First-principles data

Formula, Theory, Lattice binding energy [kJ/mol], Molar volume V/n [cm³/mol], ρ [g/cc]
SiF2I2, r2SCAN-D4, 49.1, 88.1, 3.63